Computed values

Within DFT-r2SCAN, EuFe2P2 (space group I4/mmm) is found to have a mean on site force constant (Eu) of 70 N/m, a mean on site force constant (Fe) of 187 N/m and a mean on site force constant (P) of 158 N/m.
KNaNdTaO5 (space group P4/nmm) was studied in DFT-r2SCAN, where its volume equals 15 Å³ per atom.